Ag6ZnGa5(010) surface in C2/m, 4.4 Å thick film; DFT (r2SCAN); electron work function: 4.54 eV
CaO in P63/mmc, (10-10) surface, 10.3 Å film; DFT (r2SCAN); γ_surf: 0.84 J m⁻² [measured: CaO (Fm-3m): mean surface energy = 1.31 J/m² (heat of solution)]
Pt7Ag5 in P2/m, neutral Pt-on-Ag antisite (next to 8 Ag and 4 Pt), 24-atom cell, Pt-rich; r2SCAN-L (remark: doubtful: it includes the strain energy of another functional's geometry); formation enthalpy: 0.10 eV
Sc2TiB6 in P6/mmm; DFT (r2SCAN); density of states N(E) averaged over approximately EF ± 0.2 eV: 0.258 states/eV per atom